{"formula": "MgSO₄", "sg": "F4̄3m, cubic", "xc": "PBE", "calculated smallest direct band-gap energy E_g,dir [eV]": 5.24}
{"formula": "CsWCl₅", "sg": "C2/m, monoclinic", "xc": "r2SCAN+rVV10", "mass density [g cm⁻³]": 4.29, "energy relative to competing phases [meV per atom]": 81, "cohesive energy [eV/atom]": 3.71}
{"formula": "Bi₂Te₃", "sg": "P3̄m1, trigonal", "xc": "r2SCAN+rVV10", "formation energy [eV/atom]": -0.27, "experiment": "Bi2Te3 (hexagonal, R-3m): formation enthalpy = -78.7 kJ/mol (298 K)"}
{"formula": "BaIr₂Ge₂", "sg": "I4/mmm, tetragonal", "xc": "PBE", "formation energy [eV/atom]": -0.61}
{"formula": "Rb₃Mn₂Cl₇", "sg": "I4/mmm, tetragonal", "xc": "PBE", "calculated smallest direct band-gap energy E_g,dir [eV]": 2.57}
{"formula": "Ba₂BiO₃I", "sg": "P1, triclinic", "xc": "r2SCANh", "calculated bandgap energy [eV]": 4.20}
{"formula": "MnSO4", "sg": "Cmcm", "xc": "PBE", "formation energy [eV/atom]": -1.40, "experiment": "formation enthalpy = -254.6 kcal/mol, or -1.8401 eV/atom (298 K, evaluated from literature data)"}
{"formula": "LiTl₂", "sg": "P6₃/mcm, hexagonal", "case": "treated as non-magnetic", "xc": "r2SCAN", "mass density [g cm⁻³]": 8.97, "cohesive energy [eV/atom]": 1.99, "Fermi-level density of states [per eV per atom]": 0.429}